Simulation summary

## Bi₂MnCrO₆ (P1)
r²SCAN+U results
average QTAIM charge of Bi: 1.94 e
average QTAIM charge of Mn: 1.82 e
average QTAIM charge of Cr: 1.87 e
average QTAIM charge of O: -1.26 e

## C₁₆H₁₃NO₃S (P1̄)
r²SCAN+rVV10 results
average QTAIM charge of C: 0.07 e
average QTAIM charge of H: 0.08 e
average QTAIM charge of O: -1.32 e
average QTAIM charge of N: -1.28 e
average QTAIM charge of S: 3.21 e

## Fe2Rh (Cmmm)
r2SCAN meta-GGA results
average QTAIM charge of Fe: 0.37 e
average QTAIM charge of Rh: -0.74 e

## In₃CrF₆ (Fm3̄m)
r²SCAN+U results
average QTAIM charge of In: 0.95 e
average QTAIM charge of Cr: 2.02 e
average QTAIM charge of F: -0.81 e

## Ag₄Au₅Sn (P4/mmm)
r2SCAN meta-GGA results
average QTAIM charge of Ag: 0.23 e
average QTAIM charge of Au: -0.33 e
average QTAIM charge of Sn: 0.73 e

## Ba₃MgSn₂ (Ibam)
r2SCAN meta-GGA results
average QTAIM charge of Ba: 1.13 e
average QTAIM charge of Mg: 1.33 e
average QTAIM charge of Sn: -2.36 e

## GdTcRhSi2 (I-4m2)
r2SCAN meta-GGA results
average QTAIM charge of Gd: 1.66 e
average QTAIM charge of Tc: -0.72 e
average QTAIM charge of Rh: -1.14 e
average QTAIM charge of Si: 0.10 e

## BiRhO₃ (Pnma)
r2SCAN meta-GGA results
average QTAIM charge of Bi: 2.00 e
average QTAIM charge of Rh: 1.31 e
average QTAIM charge of O: -1.10 e

## Co₂Se₂ICl (Pmm2)
r²SCAN+rVV10 results
average QTAIM charge of Co: 0.65 e
average QTAIM charge of Se: -0.30 e
average QTAIM charge of I: -0.17 e
average QTAIM charge of Cl: -0.54 e

## Cu₃SF₂ (Imm2)
r2SCAN meta-GGA results
average QTAIM charge of Cu: 0.79 e
average QTAIM charge of S: -0.79 e
average QTAIM charge of F: -0.79 e

## La₂IrZn₂ (C2/m)
r2SCAN meta-GGA results
average QTAIM charge of La: 1.30 e
average QTAIM charge of Ir: -1.63 e
average QTAIM charge of Zn: -0.49 e

## BiPS₄ (P2₁/c)
r²SCAN+rVV10 results
average QTAIM charge of Bi: 1.44 e
average QTAIM charge of P: 1.55 e
average QTAIM charge of S: -0.75 e

## PdGe2Te4 (R-3m)
r²SCAN+rVV10 results
average QTAIM charge of Pd: -0.14 e
average QTAIM charge of Ge: 0.37 e
average QTAIM charge of Te: -0.15 e

## Ca2LuSbO6 (R-3)
r2SCAN meta-GGA results
average QTAIM charge of Ca: 1.61 e
average QTAIM charge of Lu: 2.20 e
average QTAIM charge of Sb: 3.07 e
average QTAIM charge of O: -1.41 e

## Sc₃Pd₂In (P4/mmm)
r2SCAN meta-GGA results
average QTAIM charge of Sc: 1.53 e
average QTAIM charge of Pd: -1.69 e
average QTAIM charge of In: -1.21 e

## Sr₂NiZn₆ (P3̄m1)
r2SCAN meta-GGA results
average QTAIM charge of Sr: 1.30 e
average QTAIM charge of Ni: -0.65 e
average QTAIM charge of Zn: -0.33 e

## C₆H₁₇GeN₃S₃ (P1̄)
r²SCAN+rVV10 results
average QTAIM charge of N: -1.12 e
average QTAIM charge of H: 0.17 e
average QTAIM charge of Ge: 1.41 e
average QTAIM charge of C: 0.32 e
average QTAIM charge of S: -0.95 e

## TlCdBr₂F (P2₁/m)
r²SCAN+rVV10 results
average QTAIM charge of Tl: 0.80 e
average QTAIM charge of Cd: 1.15 e
average QTAIM charge of Br: -0.58 e
average QTAIM charge of F: -0.79 e

## CeRhSi (Pnma)
r2SCAN meta-GGA results
average QTAIM charge of Ce: 1.28 e
average QTAIM charge of Rh: -1.08 e
average QTAIM charge of Si: -0.20 e

## RbNaAgP (P2₁/m)
r²SCAN+rVV10 results
average QTAIM charge of Rb: 0.73 e
average QTAIM charge of Na: 0.81 e
average QTAIM charge of Ag: -0.21 e
average QTAIM charge of P: -1.33 e

## GdPb₃ (Pm3̄m)
r2SCAN meta-GGA results
average QTAIM charge of Gd: 1.41 e
average QTAIM charge of Pb: -0.47 e

## HfSnSb (P4/nmm)
r2SCAN meta-GGA results
average QTAIM charge of Hf: 1.45 e
average QTAIM charge of Sn: -0.51 e
average QTAIM charge of Sb: -0.94 e

## NaCeP₂Se₆ (P2₁/c)
r²SCAN+rVV10 results
average QTAIM charge of Na: 0.87 e
average QTAIM charge of Ce: 1.84 e
average QTAIM charge of P: 0.41 e
average QTAIM charge of Se: -0.59 e

## CdZn₂S₃ (Cc)
r2SCAN meta-GGA results
average QTAIM charge of Cd: 0.93 e
average QTAIM charge of Zn: 0.97 e
average QTAIM charge of S: -0.96 e

## Mg₄IrPtGe₂ (P6̄m2)
r2SCAN meta-GGA results
average QTAIM charge of Mg: 1.56 e
average QTAIM charge of Ir: -3.05 e
average QTAIM charge of Pt: -2.65 e
average QTAIM charge of Ge: -0.28 e

## ScZr₃Zn₄ (P4/mmm)
r2SCAN meta-GGA results
average QTAIM charge of Sc: 1.43 e
average QTAIM charge of Zr: 1.09 e
average QTAIM charge of Zn: -1.18 e

## MnPt₁₂In₃ (P4/mmm)
r2SCAN meta-GGA results
average QTAIM charge of Mn: 1.13 e
average QTAIM charge of Pt: -0.38 e
average QTAIM charge of In: 1.15 e

## Sr₂AgBi₂ (C2/m)
r²SCAN+rVV10 results
average QTAIM charge of Sr: 1.37 e
average QTAIM charge of Ag: -0.42 e
average QTAIM charge of Bi: -1.16 e

## tetragonal Sr₂MgWO₆
r2SCAN meta-GGA results
average QTAIM charge of Sr: 1.64 e
average QTAIM charge of Mg: 1.76 e
average QTAIM charge of W: 3.13 e
average QTAIM charge of O: -1.36 e

## Zr₅Si₂As₂ (Cmce)
r2SCAN meta-GGA results
average QTAIM charge of Zr: 1.36 e
average QTAIM charge of Si: -1.68 e
average QTAIM charge of As: -1.71 e

## Ag₃O (P2₁/m)
r2SCAN meta-GGA results
average QTAIM charge of Ag: 0.34 e
average QTAIM charge of O: -1.02 e

## Li₂Mg₃Si₂ (R3m)
r2SCAN meta-GGA results
average QTAIM charge of Li: 0.85 e
average QTAIM charge of Mg: 1.52 e
average QTAIM charge of Si: -3.14 e